First-principles data

Ga-Zn-O in the amorphous phase (Ga:Zn at. ratio 5:1), O atom (bonded to 3 Ga at 1.84 to 2.10 Å), defect-free, melt-quenched sample 7 by HSE06 on r²SCAN geometries (remark: such values missed their lab check; a learned potential made the glass) -> ¹⁷O quadrupolar coupling constant C_Q 6.76 MHz
amorphous In-Ga oxide (In:Ga = 1:5), O atom (bonded to 1 In and 2 Ga; 3.69 Å from the defect) at interstitial H (charge -1; as a hydroxyl; nearest metals Ga at 2.5 Å, Ga at 2.5 Å, Ga at 2.6 Å, Ga at 2.6 Å and Ga at 2.9 Å) by r2SCAN meta-GGA (remark: such values missed their lab check; a learned potential made the glass; metals trap two of the electrons, and in HSE06 such forms are almost never as stable as charge +1; includes a lasting rearrangement of the glass) -> ¹⁷O quadrupolar coupling constant C_Q 5.43 MHz, η (EFG) 0.70
amorphous Ga-Zn oxide (Ga:Zn = 2:1), O atom (bonded to 2 Ga and 1 Zn; 2.89 Å from the defect) at an O vacancy holding two H (charge 0; as two H on metals; the missing O was bonded to 2 Ga and 1 Zn; nearest metals Ga at 1.7 Å, Zn at 1.8 Å, Ga at 2.1 Å, Ga at 3.0 Å and Ga at 3.3 Å) by HSE06 on r²SCAN geometries (remark: such values missed their lab check; a learned potential made the glass) -> ¹⁷O quadrupolar coupling constant C_Q 5.02 MHz
amorphous InGaZnO_x (In/Ga/Zn molar ratio 2/3/1), O atom (bonded to 2 In, 1 Ga and 1 Zn; 2.79 Å from the defect) at interstitial H (charge +1; as a hydroxyl; nearest metals Ga at 2.3 Å, Ga at 2.6 Å, In at 2.6 Å, In at 3.0 Å and Ga at 3.0 Å) by LAK on r²SCAN geometries (remark: such values missed their lab check; a learned potential made the glass) -> ¹⁷O quadrupolar coupling constant C_Q 1.61 MHz
In-Zn-O in the amorphous phase (In:Zn at. ratio 1:5), O atom (bonded to 3 In and 1 Zn; 3.37 Å from the defect) at an O vacancy (charge 0; the missing O was bonded to 1 In and 3 Zn; nearest metals Zn at 1.7 Å, In at 1.8 Å, Zn at 2.1 Å, Zn at 2.2 Å and Zn at 3.2 Å) by HSE06 on r²SCAN geometries (remark: such values missed their lab check; a learned potential made the glass; includes a lasting rearrangement of the glass) -> ¹⁷O quadrupolar coupling constant C_Q -1.97 MHz
amorphous InGaZnO_x (In/Ga/Zn molar ratio 1/4/1), O atom (bonded to 2 Ga and 1 Zn; 2.48 Å from the defect) at an O vacancy holding two H (charge 0; as two H on metals; the missing O was bonded to 2 Ga and 1 Zn; nearest metals Ga at 1.8 Å, Ga at 2.4 Å, Zn at 2.6 Å, Ga at 3.0 Å and Ga at 3.6 Å) by HSE06 on r²SCAN geometries (remark: such values missed their lab check; a learned potential made the glass; includes a lasting rearrangement of the glass) -> ¹⁷O quadrupolar coupling constant C_Q 4.17 MHz
amorphous In-Ga oxide (In:Ga = 1:1), O atom (bonded to 1 In and 2 Ga at 1.84 to 2.15 Å), defect-free, quenched sample 5 by r2SCAN meta-GGA (remark: such values missed their lab check; a learned potential made the glass) -> ¹⁷O quadrupolar coupling constant C_Q 5.23 MHz, η (EFG) 0.30
amorphous In-Zn oxide (In:Zn = 1:3), O atom (of a hydroxyl; neighbours Zn at 2.05 Å (which has 4 O), In at 2.23 Å (6 O), In at 2.27 Å (4 O); H at 0.974 Å; 0.97 Å from the defect) at interstitial H (charge -1; as a hydroxyl; nearest metals In at 2.6 Å, Zn at 2.7 Å, In at 2.7 Å, Zn at 2.9 Å and Zn at 2.9 Å) by LAK on r²SCAN geometries (remark: such values missed their lab check; a learned potential made the glass; it may ionize in a larger cell; metals trap two of the electrons, and in HSE06 such forms are almost never as stable as charge +1; includes a lasting rearrangement of the glass) -> ¹⁷O quadrupolar coupling constant C_Q -6.17 MHz, η (EFG) 0.19
Ga-Zn-O in the amorphous phase (Ga:Zn at. ratio 1:2), O atom (bonded to 4 Zn; 3.53 Å from the defect) at interstitial H (charge -1; as H on metal; nearest metals Zn at 1.7 Å, Zn at 1.8 Å, Zn at 1.9 Å, Zn at 2.6 Å and Zn at 3.3 Å) by LAK on r²SCAN geometries (remark: such values missed their lab check; a learned potential made the glass; usually not the lowest form at this charge) -> ¹⁷O quadrupolar coupling constant C_Q -2.57 MHz
In-Zn-O in the amorphous phase (In:Zn at. ratio 5:1), O atom (bonded to 3 In and 1 Zn; 3.85 Å from the defect) at an O vacancy (charge +2; the missing O was bonded to 2 In and 1 Zn; nearest metals Zn at 2.3 Å, In at 2.3 Å, In at 2.5 Å, Zn at 3.0 Å and Zn at 3.1 Å) by r2SCAN meta-GGA (remark: such values missed their lab check; a learned potential made the glass) -> ¹⁷O quadrupolar coupling constant C_Q 2.11 MHz, η (EFG) 0.14
amorphous InGaZnO_x (In/Ga/Zn molar ratio 1/3/2), O atom (bonded to 2 In and 1 Ga; 3.21 Å from the defect) at interstitial H (charge +1; as a hydroxyl; nearest metals Ga at 2.5 Å, Ga at 2.5 Å, Ga at 3.3 Å, Zn at 3.4 Å and Ga at 3.5 Å) by r2SCAN meta-GGA (remark: such values missed their lab check; a learned potential made the glass) -> ¹⁷O quadrupolar coupling constant C_Q 5.67 MHz, η (EFG) 0.19
amorphous InGaZnO_x (In/Ga/Zn molar ratio 10/1/1), O atom (bonded to 4 In at 2.07 to 2.22 Å), defect-free, melt-quenched sample 6 by HSE06 on r²SCAN geometries (remark: such values missed their lab check; a learned potential made the glass) -> ¹⁷O quadrupolar coupling constant C_Q 2.74 MHz
amorphous In-Ga-Zn oxide (In:Ga:Zn = 1:3:6), O atom (bonded to 1 Ga and 2 Zn at 1.77 to 1.93 Å), defect-free, quenched sample 6 by HSE06 on r²SCAN geometries (remark: such values missed their lab check; a learned potential made the glass) -> ¹⁷O quadrupolar coupling constant C_Q 4.74 MHz
amorphous InGaZnO4, O atom (bonded to 2 In and 1 Zn; 2.93 Å from the defect) at an O vacancy holding one H (charge -1; as H on metal; the missing O was bonded to 3 In and 1 Zn; nearest metals In at 1.7 Å, Zn at 1.7 Å, In at 2.1 Å, In at 2.5 Å and Ga at 3.6 Å) by r2SCAN meta-GGA (remark: such values missed their lab check; a learned potential made the glass; it may ionize in a larger cell; metals trap two of the electrons, and in HSE06 such forms are almost never as stable as charge +1) -> ¹⁷O quadrupolar coupling constant C_Q 5.28 MHz, η (EFG) 0.53
In-Zn-O in the amorphous phase (In:Zn at. ratio 2:1), O atom (bonded to 2 In and 2 Zn; 3.78 Å from the defect) at an O vacancy (charge +2; the missing O was bonded to 3 In and 1 Zn; nearest metals Zn at 2.1 Å, In at 2.4 Å, In at 2.5 Å, In at 3.0 Å and Zn at 3.7 Å) by r2SCAN meta-GGA (remark: such values missed their lab check; a learned potential made the glass; includes a lasting rearrangement of the glass) -> ¹⁷O quadrupolar coupling constant C_Q -3.10 MHz, η (EFG) 0.18
amorphous InGaZnO_x (In/Ga/Zn molar ratio 3/1/1), O atom (bonded to 4 In; 3.49 Å from the defect) at an O vacancy (charge +2; the missing O was bonded to 2 In and 2 Zn; nearest metals Zn at 2.2 Å, In at 2.5 Å, Zn at 2.6 Å, In at 2.7 Å and Zn at 3.6 Å) by HSE06 on r²SCAN geometries (remark: such values missed their lab check; a learned potential made the glass) -> ¹⁷O quadrupolar coupling constant C_Q 3.68 MHz
amorphous InGaZnO_x (In/Ga/Zn molar ratio 5/1/6), O atom (bonded to 2 In and 2 Zn; 3.22 Å from the defect) at an O vacancy with one H 2.1 Å away (charge -1; as H on metal; the missing O was bonded to 2 In and 2 Zn; the metals nearest to the vacant site are In at 1.4 Å, Zn at 2.2 Å, Zn at 2.6 Å, Zn at 2.7 Å and In at 2.7 Å) by r2SCAN meta-GGA (remark: such values missed their lab check; a learned potential made the glass; the structure isn't a minimum in HSE06; it may ionize in a larger cell; metals trap two of the electrons, and in HSE06 such forms are almost never as stable as charge +1) -> ¹⁷O quadrupolar coupling constant C_Q 2.61 MHz, η (EFG) 0.62
amorphous InGaZnO_x (In/Ga/Zn molar ratio 1/2/1), O atom (bonded to 2 In and 1 Ga; 3.00 Å from the defect) at an O vacancy (charge +2; the missing O was bonded to 2 In and 1 Ga; nearest metals Ga at 2.4 Å, In at 2.4 Å, In at 2.4 Å, Zn at 3.0 Å and In at 3.6 Å) by HSE06 on r²SCAN geometries (remark: such values missed their lab check; a learned potential made the glass) -> ¹⁷O quadrupolar coupling constant C_Q 6.67 MHz
amorphous InGaZnO_x (In/Ga/Zn molar ratio 1/1/4), O atom (neighbours Ga at 1.92 Å (which has 4 O), Zn at 1.96 Å (4 O), Zn at 2.03 Å (3 O), Zn at 2.15 Å (5 O); 2.89 Å from the defect) at an O vacancy (charge 0; the missing O was bonded to 1 Ga and 2 Zn; nearest metals Ga at 1.5 Å, Zn at 1.7 Å, Zn at 2.2 Å, Zn at 3.1 Å and Zn at 3.2 Å) by r2SCAN meta-GGA (remark: such values missed their lab check; a learned potential made the glass) -> ¹⁷O quadrupolar coupling constant C_Q 2.72 MHz, η (EFG) 0.48
amorphous In-Ga-Zn oxide (In:Ga:Zn = 3:2:1), O atom (neighbours In at 2.02 Å (which has 5 O), In at 2.13 Å (6 O), In at 2.16 Å (5 O), In at 2.51 Å (5 O); 2.73 Å from the defect) at an O vacancy holding one H (charge +1; as H on metal; the missing O was bonded to 2 In, 1 Ga and 1 Zn; nearest metals Ga at 1.8 Å, Zn at 2.1 Å, In at 2.2 Å, In at 2.5 Å and In at 3.4 Å) by r2SCAN meta-GGA (remark: such values missed their lab check; a learned potential made the glass) -> ¹⁷O quadrupolar coupling constant C_Q 2.78 MHz, η (EFG) 0.64
amorphous Ga2O3 (a-Ga2O3), O atom (neighbours Ga at 1.85 Å (which has 5 O), Ga at 1.90 Å (5 O), Ga at 1.94 Å (4 O); 2.62 Å from the defect) at interstitial H (charge -1; as H on metal; nearest metals Ga at 1.7 Å, Ga at 1.8 Å, Ga at 2.6 Å, Ga at 2.9 Å and Ga at 3.2 Å) by HSE06 on r²SCAN geometries (remark: such values missed their lab check; a learned potential made the glass; usually not the lowest form at this charge) -> ¹⁷O quadrupolar coupling constant C_Q 5.09 MHz, η (EFG) 0.67
Ga-Zn-O in the amorphous phase (Ga:Zn at. ratio 1:1), O atom (bonded to 2 Ga and 1 Zn; 2.78 Å from the defect) at interstitial H (charge -1; as H on metal; nearest metals Ga at 1.6 Å, Zn at 2.1 Å, Ga at 2.9 Å, Zn at 3.0 Å and Zn at 3.3 Å) by r2SCAN meta-GGA (remark: such values missed their lab check; a learned potential made the glass; usually not the lowest form at this charge) -> ¹⁷O quadrupolar coupling constant C_Q 5.97 MHz, η (EFG) 0.41
amorphous InGaZnO_x (In/Ga/Zn molar ratio 3/1/2), O atom (neighbours Zn at 1.97 Å (which has 4 O), In at 2.09 Å (6 O), In at 2.22 Å (4 O), In at 2.33 Å (6 O); 3.73 Å from the defect) at an O vacancy holding one H (charge -1; as H on metal; the missing O was bonded to 3 In and 1 Ga; nearest metals In at 2.0 Å, Ga at 2.1 Å, In at 2.2 Å, In at 2.2 Å and Zn at 3.3 Å) by r2SCAN meta-GGA (remark: such values missed their lab check; a learned potential made the glass; it may ionize in a larger cell; metals trap two of the electrons, and in HSE06 such forms are almost never as stable as charge +1) -> ¹⁷O quadrupolar coupling constant C_Q 2.77 MHz, η (EFG) 0.56
Ga-Zn-O in the amorphous phase (Ga:Zn at. ratio 1:5), O atom (bonded to 1 Ga and 2 Zn; 2.78 Å from the defect) at interstitial H (charge -1; as H on metal; nearest metals Zn at 1.7 Å, Zn at 1.7 Å, Ga at 2.9 Å, Zn at 3.2 Å and Zn at 3.2 Å) by LAK on r²SCAN geometries (remark: such values missed their lab check; a learned potential made the glass; usually not the lowest form at this charge) -> ¹⁷O quadrupolar coupling constant C_Q 3.39 MHz